DFT results

Q: What does r²SCAN with HSE06's shift give for Sb37Te54Se9 glass (remark: a learned potential made the glass)?
A: The refractive index at 1550 nm is 4.884.